DFT results

HSE06 with spin-orbit coupling run on SiNCl (space group Pca21) finished: CB-edge spin splitting Δc from HSE06 = 0.000 meV, HSE06 band gap including spin-orbit coupling = 6.88 eV, fraction of the valence-band-edge spin texture along a single axis (HSE06) = 100 %, VB-edge spin splitting Δv from HSE06 = 12 meV, coefficient of the k-linear term in the valence-band-edge spin splitting calculated with HSE06 = 0.11 eV Å, linear-in-k spin-splitting parameter of the conduction band edge from HSE06 = 0.00 eV Å
HSE06 with spin-orbit coupling run on Ga5As3Te3 (space group Cm) finished: CB-edge spin splitting Δc from HSE06 = 14 meV, linear-in-k spin-splitting parameter of the conduction band edge from HSE06 = 1.003 eV Å, Rashba character of the spin texture around the conduction band minimum in HSE06 = 14 %, proportion of conduction band edge spin polarization along one axis, HSE06 hybrid functional = 65 %, HSE06 overall share of conduction-band-edge spins along a single axis = 59 %, valley splitting energy at the top of the valence band with the HSE06 hybrid functional = 0.000 meV
HSE06 with spin-orbit coupling run on AuGaSe2 (space group Cc) finished: CB-edge spin splitting Δc from HSE06 = 42 meV, HSE06 band gap including spin-orbit coupling = 1.59 eV, fraction of the valence-band-edge spin texture along a single axis (HSE06) = 66 %, VB-edge spin splitting Δv from HSE06 = 6 meV, coefficient of the k-linear term in the valence-band-edge spin splitting calculated with HSE06 = 0.20 eV Å, direct–fundamental bandgap difference ΔEg in HSE06 with SOC = 0.34 eV
HSE06 with spin-orbit coupling run on SrIr2P2 (space group P3221) finished: CB-edge spin splitting Δc from HSE06 = 140 meV, HSE06 band gap including spin-orbit coupling = 0.52 eV, VB-edge spin splitting Δv from HSE06 = 76 meV, direct–fundamental bandgap difference ΔEg in HSE06 with SOC = 0.02 eV, valley splitting energy at the top of the valence band with the HSE06 hybrid functional = 76 meV
HSE06 with spin-orbit coupling run on Tl4GeS4 (space group Cc) finished: CB-edge spin splitting Δc from HSE06 = 97 meV, HSE06 band gap including spin-orbit coupling = 2.12 eV, fraction of the valence-band-edge spin texture along a single axis (HSE06) = 75 %, VB-edge spin splitting Δv from HSE06 = 16 meV, coefficient of the k-linear term in the valence-band-edge spin splitting calculated with HSE06 = 0.13 eV Å, direct–fundamental bandgap difference ΔEg in HSE06 with SOC = 0.18 eV [experiment: Tl4GeS4 (phase not stated): band gap 2.1 eV]
HSE06 with spin-orbit coupling run on NaFeAlH6 (space group P312) finished: CB-edge spin splitting Δc from HSE06 = 39 meV, HSE06 band gap including spin-orbit coupling = 3.43 eV, VB-edge spin splitting Δv from HSE06 = 106 meV, direct–fundamental bandgap difference ΔEg in HSE06 with SOC = 0.00 eV, valley splitting energy at the top of the valence band with the HSE06 hybrid functional = 106 meV
HSE06 with spin-orbit coupling run on KCu2NbS4 (space group Ama2) finished: CB-edge spin splitting Δc from HSE06 = 0.000 meV, HSE06 band gap including spin-orbit coupling = 2.73 eV, VB-edge spin splitting Δv from HSE06 = 0.000 meV, coefficient of the k-linear term in the valence-band-edge spin splitting calculated with HSE06 = 0.02 eV Å, direct–fundamental bandgap difference ΔEg in HSE06 with SOC = 0.03 eV, valley splitting energy at the top of the valence band with the HSE06 hybrid functional = 0.000 meV
HSE06 with spin-orbit coupling run on AlSiCN (space group P3m1) finished: CB-edge spin splitting Δc from HSE06 = 0.000 meV, HSE06 band gap including spin-orbit coupling = 4.42 eV, VB-edge spin splitting Δv from HSE06 = 0.000 meV, coefficient of the k-linear term in the valence-band-edge spin splitting calculated with HSE06 = 0.00 eV Å, direct–fundamental bandgap difference ΔEg in HSE06 with SOC = 0.86 eV, valley splitting energy at the top of the valence band with the HSE06 hybrid functional = 0.000 meV